Simulation summary

Formula; System; Theory; Remark; Result
non-crystalline SiO2 with F, in reconstructed form; one impact of a neutral 25 eV Ar atom, incident along the normal, aimed at a point 0.1 Å from the highest atom, which is F, on a line that passes 0.10 Å from F 0.8 Å above the top and 1.02 Å from Si 0.4 Å below the top, slab at 0 K, depths below the host's highest atom, negative above it; r2SCAN molecular dynamics; "the total energy wasn't well conserved; one trajectory, not a mean; a learned potential made the glass"; "kinetic energy of the slab (at 1.2 fs) 0.00 eV; kinetic energy of the slab (at 7.1 fs) 0.00 eV; kinetic energy of the slab (at 13.1 fs) 0.09 eV; kinetic energy of the slab (at 20 fs) 4.62 eV; kinetic energy of the slab (at 41.5 fs) 17.14 eV; kinetic energy of the slab (at 74.8 fs) 14.08 eV"
O vacancy close to the Si(110)/SiO2 interface; 2.6 Å into the amorphous SiO2 from interface 2, at a site bonded to 2 Si; TASK; "one site in one model; shallow levels aren't counted"; stable charge across the gap of Si 0.00 e
single adsorbed gold atom on (100)-oriented copper strained 1.5% in biaxial tension; -; transition-state theory on r2SCAN+rVV10; not checked against measurements; "rate per path of hopping in the easiest direction (25 °C) 37 s⁻¹; rate per path of hopping in the easiest direction (100 °C) 5400 s⁻¹; rate per path of hopping in the easiest direction (250 °C) 1.6e+06 s⁻¹; rate per path of hopping in the easiest direction (400 °C) 3.6e+07 s⁻¹"
OH-covered monoclinic HfO2(-111) (2.3 terminal OH nm⁻², 2.3 bridging OH nm⁻²); band of the Mo-O stretch of OH bonded to Mo (one mode per cell) at the reacting site after the step O-MoO2Cl* + H2O → O-MoO2(OH)* + HCl (earlier: MoO2Cl2 binds at O-H and loses Cl as HCl), 1.3 nm² cell; r2SCAN+rVV10; the product may have lower forms; "mean length of the stretching bonds 1.873 Å; Cartesian force constant between the bond's two atoms (along the bond) 23.2 eV/Å²"